Crystal, Symmetry, Functional, Calculated VBM–CBM gap [eV], lab value
germanium diselenide, P6₃/mmc, HSEsol, 0.00, "GeSe2 (amorphous): optical gap = 2.24 eV (298 K, approximate)"